Crystal & Symmetry & System & Theory & Remark & Result \\
\hline
HfO$_{2}$ (hafnium oxide) & Pca2$_{1}$ & vacancy–Si defect pair ($\mathrm{V_{O}}$–$\mathrm{Si_{Hf}}$), in its lowest form at each charge & DD-r2SCAN & its two charges lie on unlike sites or axes; not checked against measurements & (2+/+) level relative to the valence band maximum 4.45 eV; pressure coefficient of the (+2/+1) charge transition level with respect to the valence band edge -43 meV/GPa; pressure derivative of the (+2/+1) level depth below the conduction-band minimum 55 meV/GPa \\
alpha-quartz SiO2 & P3221 & Tc on Si's site, in its lowest form at each charge & r2SCAN meta-GGA & the spin is unsure; not checked against measurements & (0/-) level relative to the valence band maximum 4.22 eV; pressure coefficient of the (0/-1) charge transition level with respect to the valence band edge 117 meV/GPa; pressure derivative of the (0/-1) level depth below the conduction-band minimum -24 meV/GPa \\
GaAl7N8 & Cm & Ta on Al's site, an ordered alloy, on the 4b site with 4 N neighbours at a mean 1.89 Å & DD-RSH-CAM & spin-orbit coupling matters here, and is left out; less sure for a partly filled d or f shell; a charge may not be stable & (0/-) level relative to the valence band maximum 5.79 eV; (0/-) level's depth below the conduction band minimum 0.20 eV; (-/2-) level relative to the valence band maximum 5.97 eV; (-/2-) level's depth below the conduction band minimum 0.01 eV \\
monoclinic gallium oxide & - & Ga-site Au ($\mathrm{Au_{Ga}}$), on the 4i site with 6 O neighbours at a mean 2.00 Å & HSE06 hybrid DFT & spin-orbit coupling matters here, and is left out; less sure for a partly filled d or f shell; the host's gap may be too narrow & (-/2-) level relative to the valence band maximum 3.62 eV; (-/2-) level's depth below the conduction band minimum 0.61 eV \\
ordered Hf$_{0.5}$Zr$_{0.5}$O$_{2}$ & Pc & vacancy–Si defect pair ($\mathrm{V_{O}}$–$\mathrm{Si_{Hf}}$), an ordered alloy, in its lowest form at each charge & DD-r2SCAN & not checked against measurements & (0/-) level relative to the valence band maximum 5.11 eV; pressure coefficient of the (0/-1) charge transition level with respect to the valence band edge -13 meV/GPa; pressure derivative of the (0/-1) level depth below the conduction-band minimum 26 meV/GPa \\
diamond cubic Si & Fd-3m & vacancy of Si next to interstitial O, in its lowest form at each charge & DD-r2SCAN & - & (+/0) level relative to the valence band maximum 0.03 eV; pressure coefficient of the (+1/0) charge transition level with respect to the valence band edge -59 meV/GPa; pressure derivative of the (+1/0) level depth below the conduction-band minimum 42 meV/GPa \\
sinoite (disilicon dinitride oxide) & - & interstitial Au ($\mathrm{Au_{i}}$) & HSE06 hybrid DFT & a lower state may be missing; spin-orbit coupling matters here, and is left out; the carriers may be the host's own; less sure for a partly filled d or f shell; the host's gap may be too narrow; this method missed its lab check & (+/0) level relative to the valence band maximum 3.70 eV; (+/0) level's depth below the conduction band minimum 2.90 eV; (0/-) level relative to the valence band maximum 4.05 eV; (0/-) level's depth below the conduction band minimum 2.55 eV \\
cuprite cuprous oxide & - & Cu-site Pt ($\mathrm{Pt_{Cu}}$) & HSE06 hybrid DFT & not converged with the cell's size; spin-orbit coupling matters here, and is left out; less sure for a partly filled d or f shell & (+/0) level relative to the valence band maximum 0.19 eV; (+/0) level's depth below the conduction band minimum 1.85 eV \\